Computed values

DFT-PBEsol run on Ni2TeSe3S3 (space group P31m), 1 + 1 superlattice finished: transverse speed of sound in a polycrystal = 2.015 km/s, elastic Debye temperature = 256.4 K
DFT-PBEsol run on Rb2Zn2AsP (space group P-6m2), 1 + 1 superlattice finished: transverse speed of sound in a polycrystal = 2.451 km/s, elastic Debye temperature = 270.3 K